{"compound": "wurtzite gallium mononitride", "space_group": "P63mc", "system": "hydrogen–lithium defect pair (H_i–Li_Ga), charge 0, spin 1/2, about Cs symmetry, nucleus: Ga with 4 N at 1.93 to 1.98 Å and 1 Li at 2.69 Å, 1.98 Å from the atom with the most spin", "method": "DFT-HSE06", "remark": "the isotropic part lacks core polarization", "⁶⁹Ga A-tensor eigenvalue of least magnitude [MHz]": -89.0, "intermediate-magnitude principal value of the ⁶⁹Ga hyperfine tensor [MHz]": -96.2, "principal value of A(⁶⁹Ga) with the greatest magnitude [MHz]": -97.6}